Crystal; Symmetry; Case; Theory; Remark; Formation energy E_f of the defect with charge +1 for a Fermi level at the top of the valence band [eV]; Formation energy E_f of the defect with charge -1 for a Fermi level at the top of the valence band [eV]
CsNa8B21O36; I-4; interstitial Na, in the growth that favours it most; r2SCAN with HSE06 band edges; further charges may be stable; -3.67; 8.48